DFT results

Calculations on electrons in Sr4SeS3 (space group P4/mmm) with r²SCAN with spin–orbit coupling yield a Seebeck coefficient at 900 K (doping 1e+18 per cm³) of -637 μV/K, a Seebeck coefficient at 900 K (doping 1e+19 per cm³) of -439 μV/K, a Seebeck coefficient at 900 K (doping 1e+20 per cm³) of -246 μV/K and a Seebeck coefficient at 900 K (doping 1e+21 per cm³) of -83 μV/K.